DFT results

Li-Pd-Ag-In compound LiPdAgIn (space group F-43m, cubic) / DFT-PBEsol (remark: without LO-TO splitting) / highest zone-center phonon: 351 cm-1
Al2SeS, Bi_S in a sheet, substituted fraction x = 1/8 / DFT-PBEsol (remark: doubtful) / electron affinity: 5.14 eV
TiSn2S4Se2 (space group P3m1, trigonal), neutral v_Se (next to 3 Ti), 36 atoms/cell / r2SCAN+D3(BJ) (remark: doubtful) / net spin moment of the cell: 1.998 μB
berndtite (SnS2) (space group P-3m1, trigonal), free-standing 2D crystal, thickness 1 layer / hybrid DFT (HSE06) / ionization potential: 7.35 eV [experiment: SnS2 (P-3m1): ionisation energy = 6.54 eV]
AlPN2, free-standing 2D crystal / DFT-PBE / ionization potential: 5.98 eV
orthorhombic PtSi (space group Pnma), (100) surface, 8.4 Å film / DFT-PBEsol / density of states within about 0.2 eV of the Fermi level: 0.357 states/eV per atom
CdZnS2 (cadmium zinc sulfide) (space group P3m1, trigonal), (11-20) slab, thickness t = 3.9 Å / DFT-PBEsol / ionization potential: 6.16 eV
HfZrN2 (hafnium zirconium nitride) (space group P-6m2, hexagonal), neutral v_N, 36 atoms/cell / DFT-PBEsol / mean outward shift of the defect site's first shell of neighbours: 0.038 Å / largest shift of a host atom: 0.082 Å